First-principles data

DFT (r2SCAN) run on amorphous phase of In-Ga-Zn-O with 1:3:6 cation stoichiometry, Zn atom (bonded to 4 O; 3.77 Å from the defect) at an O vacancy holding one H (charge -1; as H on metal; the missing O was bonded to 1 In, 2 Ga and 1 Zn; nearest metals Ga at 1.7 Å, Ga at 1.7 Å, Zn at 1.9 Å, In at 2.6 Å and Ga at 3.2 Å) (remark: not checked against measurements; a learned potential made the glass; metals trap two of the electrons, and in HSE06 such forms are almost never as stable as charge +1; without the cell's charged background, about 0.2 eV higher per unit of positive charge; with the core hole its sign may differ) finished: initial-state Zn 1s binding-energy shift (relative to its element's mean in the defect-free film) = 0.32 eV, initial-state Zn 1s binding-energy shift (relative to the same atom without the defect) = -0.15 eV
DFT (r2SCAN) run on a-InGaZnO4 cooled at a rate of 270 × 10¹² K/s, Zn atom (neighbours O at 1.87, 1.98, 2.04 and 2.31 Å; nearest metal Zn at 2.77 Å; 2.53 Å from the defect) at interstitial H (charge +1; as a hydroxyl; nearest metals Ga at 2.3 Å, Zn at 2.5 Å, Zn at 2.6 Å, Ga at 2.6 Å and Zn at 2.8 Å) (remark: not checked against measurements; a learned potential made the glass; includes a lasting rearrangement of the glass; without the cell's charged background, about 0.2 eV higher per unit of positive charge; with the core hole its sign may differ) finished: initial-state Zn 1s binding-energy shift (relative to its element's mean in the defect-free film) = 0.53 eV, initial-state Zn 1s binding-energy shift (relative to the same atom without the defect) = 0.43 eV